Q³ α-cristobalite SiO$_2$(101) surface (4.9 SiOH nm⁻²), band of the bend of OH bonded to Si (mixed with the bend of OH bonded to Hf and Si; one mode per cell) at the reacting site after the step Hf-O-H* + Ti(OMe)4 → Hf-O-Ti(OMe)3* + MeOH (earlier: HfCl4 binds at O-H and loses Cl as HCl, then H2O replaces the grafted group's Cl with OH, releasing HCl (three times)), 1.6 nm² per periodic cell; r2SCAN+rVV10 (remark: the product may have lower forms); share of the named motion in the band: 51 %
OH-terminated m-HfO$_2$(001) (7.6 bridging OH nm⁻²), O atom (bonded to C, and to Hf of the surface; accepting an H bond from O) of intact adsorbed hexafluoroacetylacetone (enol), coverage 0.95 × 10¹⁴ cm⁻²; PBEsol ΔSCF on r2SCAN+rVV10 geometries (remark: its lab check passed, but had no case like this; at best metastable, as a reacted form is lower); core-level O 1s binding energy (from the vacuum level of the adsorbate-free surface, calibrated to one measured line): 536.59 eV; core-level O 1s binding-energy shift (relative to the substrate's own line): 1.19 eV
C on O's site with added F near the interface of amorphous HfO2 on amorphous InGaZnO4, 0.9 Å into the amorphous InGaZnO4 from interface 1; HISS (remark: one site in one model; shallow levels aren't counted; includes a wider rearrangement of the stack); stable charge across the gap of amorphous InGaZnO4: 5 e
layered hexagonal AlN alloyed with Mg and Ge (12.5% and 12.5% of the cation sublattice, respectively), flat layers imposed, relaxed lattice parameters and positions (zero stress), one Al$_{36}$Mg$_6$Ge$_6$N$_{48}$ SQS, no configurational averaging; HSE06 on r2SCAN+rVV10 geometries (remark: not checked against measurements); highest filled level relative to the wurtzite phase's (aligned at the anions): 0.42 eV; lowest empty level relative to the wurtzite phase's (aligned at the anions): 0.16 eV
ordered Hf$_{0.5}$Zr$_{0.5}$O$_2$ (Pc), H$_{i}$–Ti$_{Hf}$ center, polar orthorhombic phase, Hf and Zr in alternate (001) planes, charge 0, spin 1/2, about C1 symmetry, nucleus: Ti with 7 O at 2.08 to 2.36 Å and 1 H at 2.30 Å, part of the defect and with the most spin; HSE06 (remark: transition-metal guests' couplings missed their lab check; much of the isotropic part may be the PAW potential's error; the orbital term is left out, and may be large); isotropic ⁴⁷Ti hyperfine coupling a: 45.1 MHz
surface reaction HI* + O* → OH* + I* on the Al-terminated NiAl(100) surface; r2SCAN+rVV10//rev-vdW-DF2 (remark: not checked against measurements); reaction energy (each species adsorbed separately): -2.28 eV
wurtzite GaN (P63mc), Li on Ga's site next to P on N's site, charge -1, spin 1/2, about C3v symmetry, nucleus: Ga with 4 N at 1.90 to 1.97 Å and 1 Li at 2.69 Å, 4.7 Å from the atom with the most spin, mean of 3 alike; DD-PBE0 on HSE06 geometries; quadrupole coupling eQVzz/h of ⁶⁹Ga: -10.9 MHz; net spin on the atom (in its Voronoi cell): 0.005 electrons
pristine anatase TiO$_2$(101), ordered monolayer of the thiol C7H8S (R-SH → RS* + H*, R = benzyl, H* on a surface anion), 2.58 molecules per square nanometre, with 1 in the computational cell; rev-vdW-DF2 (remark: this kind of calculation missed its lab check; such changes were mostly too negative; protons moved, so the layer isn't quite the equation's product); change in work function on coating (the step in the vacuum level, with no band bending): -1.15 eV
reaction AlH3(N(CH3)3)* → AlH2(N(CH3)3)* + H* on Al/Ir-terminated IrAl(110) precovered with 6.8 Cl per nm², slab cell with a surface area of 1.02 nm²; harmonic transition-state theory on rev-vdW-DF2 (remark: this method missed its lab check on clean surfaces' barriers; it may split as it lands; the saddle has no imaginary mode on a rigid slab; may be too fast, as any rise to the separated fragments isn't counted); log10 of the forward rate constant in s⁻¹ (200 °C): 11.8; log10 of the forward rate constant in s⁻¹ (300 °C): 11.9; log10 of the forward rate constant in s⁻¹ (400 °C): 12.0
diamond cubic Si, Se$_{Si}$–Al$_{Si}$ center, charge 0, spin 1/2, about C3v symmetry, nucleus: Si with 3 Si at 2.34 Å and 1 Se at 2.50 Å, with the most spin, mean of 3 alike; HSE06 (remark: probably depends on the cell's size; the isotropic part lacks core polarization); principal ²⁹Si hyperfine value (smallest in size): -16.5 MHz; principal ²⁹Si hyperfine value (middle in size): -16.7 MHz; principal ²⁹Si hyperfine value (largest in size): -55.1 MHz
β-Si$_3$N$_4$ (P6$_3$/m), Tc$_{Si}$, net spin moment: 0 μB for charge -1, 1 μB for charge -2; r²SCAN (remark: such values missed their lab check); relaxation energy (charge -1, from the geometry of charge -2): 0.90 eV; Huang Rhys factor (charge -1, from the geometry of charge -2): 23; effective phonon energy (charge -1, along the -1/-2 configuration coordinate): 32 meV; relaxation energy (charge -2, from the geometry of charge -1): 0.73 eV; Huang Rhys factor (charge -2, from the geometry of charge -1): 20; effective phonon energy (charge -2, along the -1/-2 configuration coordinate): 29 meV
gaseous Ga(GeH3)Cl2, name: dichloro(germyl)gallium; binary-encounter-Bethe (BEB) theory on G0W0 levels//ωB97X-D3(BJ) (remark: this method missed its lab check); peak total electron-impact ionization cross section: 14.3 Å²
a-InGaZnO$_4$ at a low density of 5.53 g/cm³, In atom (neighbours O at 2.12, 2.16, 2.24 and 2.42 Å; nearest metal Zn at 3.14 Å; 2.63 Å from the defect) with the most spin in its sphere at an O vacancy holding one H (charge 0; as H on metal; the missing O was bonded to 1 In, 1 Ga and 1 Zn; nearest metals Ga at 1.7 Å, Zn at 2.2 Å, In at 2.6 Å, Zn at 3.1 Å and Zn at 3.5 Å); LAK on r2SCAN geometries (remark: a learned potential made the glass; this form is never the stable one in HSE06); net s spin on the atom (in its PAW sphere): 0.213 electrons; net p spin on the atom (in its PAW sphere): 0.095 electrons; net d spin on the atom (in its PAW sphere): -0.011 electrons
HCOOH* → COOH* + H* on Ru(10-15) with 1.2 nm⁻² of preadsorbed 1,3-cyclohexadiene, 1.69 nm² cell, chd: 1,3-cyclohexadiene; optB88-vdW//rev-vdW-DF2 (remark: not checked against measurements); reaction energy (each species adsorbed separately): -0.59 eV
clean (110) surface of molybdenum, band of the antisymmetric C-H stretch of CH3 bonded to C (one mode per cell) at the reacting site before the step Et* + H* → C2H6 (earlier: C2H6 dissociates at a bond to H), 1.1 nm² per periodic cell; r2SCAN+rVV10 (remark: such values missed their lab check in r2SCAN+rVV10); harmonic wavenumber: 3114 cm-1; anharmonic wavenumber (Morse estimate): 2983 cm-1; harmonic wavenumber with D in place of H: 2312 cm-1
θ-Al$_2$O$_3$, H$_{i}$–Ga$_{Al}$ center, charge 0, spin 1/2, on the Al site with 4 O at a mean 1.77 Å, about C1 symmetry, nucleus: O with 1 Ga at 1.83 Å and 2 Al at 1.83 to 1.86 Å, 2.24 Å from the atom with the most spin; HSE06 (remark: this charge is never the stable one); isotropic ¹⁷O hyperfine coupling a: -50.2 MHz; axial ¹⁷O hyperfine coupling b (A∥ = a + 2b): -8.83 MHz; quadrupole coupling eQVzz/h of ¹⁷O: 3.81 MHz; field-gradient asymmetry η: 0.77; net spin on the atom (in its Voronoi cell): 0.050 electrons; net s spin on the atom (in its PAW sphere): 0.006 electrons
gaseous SiCl2(NMe2)2, name: dichlorobis(dimethylamino)silane; G0W0@ωB97X-D3(BJ)//ωB97X-D3(BJ) (remark: not checked against measurements); binding energy of occupied level 15 (counted from the highest, with levels of like energy grouped): 20.7 eV; binding energy of occupied level 16 (counted from the highest, with levels of like energy grouped): 21.3 eV; binding energy of occupied level 17 (counted from the highest, with levels of like energy grouped): 23.2 eV; binding energy of occupied level 18 (counted from the highest, with levels of like energy grouped): 24.8 eV; binding energy of occupied level 19 (counted from the highest, with levels of like energy grouped): 25.3 eV; binding energy of occupied level 20 (counted from the highest, with levels of like energy grouped): 27.9 eV
hydrogen-terminated Ge(001)-2×1 surface, reaction SnH4(g) + H* → SnH3* + H2(g) (exchange with a surface group; the two bonds swap partners) at a surface Ge atom, in-plane supercell area 2.56 nm²; HSE06-D3(BJ)//r2SCAN+rVV10 with a CCSD(T) cluster correction (remark: not checked against measurements); activation barrier (from the adsorbed state): 2.02 eV; transition-state energy (relative to the separated reactants): 1.67 eV; reverse barrier (from the adsorbed products): 2.45 eV; overall barrier (largest rise from any state to a later one, desorption included): 2.02 eV
reaction H2O* + O* → 2 OH* on Si-terminated NbSi2(10-12) precovered with 13.7 O per nm², slab cell with a surface area of 1.53 nm²; harmonic transition-state theory on RPBE//rev-vdW-DF2 (remark: the surface itself rearranges; the layer has a lower arrangement that the search missed; the layer rearranges into a higher form than its reference, and a lower one may exist; may include a further rebuilding of the surface; the barrier may be too low, as DFT didn't follow the whole path); log10 of the backward rate constant in s⁻¹ (300 °C, per site at unit coverages): -11.6
cubic GaP, H$_{i}$–Cd$_{Ga}$ center, charge -1, spin 1/2, about C3v symmetry, nucleus: Ga with 4 P at 2.35 to 2.37 Å and 1 H at 2.57 Å, 2.57 Å from the atom with the most spin, mean of 3 alike; HSE06 (remark: this charge is never the stable one; the isotropic part lacks core polarization); principal ⁶⁹Ga hyperfine value (smallest in size): 471 MHz; principal ⁶⁹Ga hyperfine value (middle in size): 474 MHz; principal ⁶⁹Ga hyperfine value (largest in size): 503 MHz
W (Im-3m), Hf_W at a ⟨100⟩-type edge dislocation, Burgers vector b = ⟨100⟩, ξ = ⟨011⟩, glide on (011), linear defect density of 1 per 8.9 Å; GGA-PBEsol (remark: the same calculation in r2SCAN missed its lab check); binding energy to the dislocation (positive if they attract): 1.14 eV
SiC (F-43m), V_C at the C core of the 90° Shockley partial dislocation, Burgers vector 1/6⟨112⟩, line along ⟨110⟩, glide plane (111), core structure: glide set, with the double-period reconstruction, one defect per 12.3 Å of line; HSE06 on r2SCAN geometries (remark: the same calculation in r2SCAN missed its lab check in Si); binding energy to the dislocation (positive if they attract, Fermi level at mid-gap, charge 0 at the core and +2 in the bulk): 2.22 eV; binding energy to the dislocation (positive if they attract, charge +2): 1.17 eV; binding energy to the dislocation (positive if they attract, charge +1): 2.50 eV; binding energy to the dislocation (positive if they attract, charge 0): 3.57 eV
a 3-atom Re cluster on bare TiC(100), lowest form found, unreacted with the surface; GGA-PBEsol (remark: the same calculation in r2SCAN+rVV10 missed its lab check); binding energy per atom against isolated adatoms (positive if bound): 0.77 eV; energy to detach one atom as an isolated adatom: 1.63 eV; energy per atom relative to the bulk metal: 2.50 eV; binding energy per atom against free atoms (positive if bound): 6.29 eV
layered hexagonal AlN alloyed with Ga and Y (8.33% and 8.33% of the cation sublattice, respectively), flat layers imposed, relaxed lattice parameters and positions (zero stress), one Al$_{40}$Ga$_4$Y$_4$N$_{48}$ SQS, no configurational averaging; LDA (remark: not checked against measurements); energy relative to the wurtzite phase: 207.9 meV per formula unit